Computed values

A surface Al atom (bonded to 3 O, and to Cl of the adsorbate; 0.3 Å above the adsorbate-free surface's top heavy atom; one of 3 alike) beside reacted WCl6 (split into Cl5OW (with O from the slab, on Al) and Cl (on Al)) on Al2O3(0001) (α phase, clean surface) (adsorption density 0.73 nm⁻²) was studied in PBEsol ΔSCF on r2SCAN+rVV10 geometries (remark: its lab check passed, but had no case like this; its calibration, in a metal, may not carry over; other products may be lower), where its Al 2p3/2 BE (vs. E_vac of the adsorbate-free surface, one-point calibration to experiment) equals 78.45 eV.
Within r2SCAN ΔSCF on r2SCAN+rVV10 geometries, a surface Al atom (bonded to 6 Al, and to O of the adsorbate; 0.4 Å above the adsorbate-free surface's top heavy atom) beside intact adsorbed AlMe2(OiPr) on Al(111) (clean surface) (adsorption density 0.91 nm⁻²) (remark: its lab check passed, but had no case like this) is found to have an Al 2p3/2 core-level binding energy (CLBE, Fermi-level reference, aligned to one measured peak) of 73.16 eV, a ΔE_B(Al 2p3/2) relative to the substrate line of 0.51 eV, an initial-state part of BE(Al 2p3/2) − BE(substrate Al 2p3/2) of 0.40 eV and a final-state (screening) contribution to the Al 2p3/2 binding energy shift from the substrate line of 0.11 eV.